Simulation summary

compound; symmetry; functional; formation energy [eV/atom]
MgZnCdBeSe4; #82; PBEsol; -0.80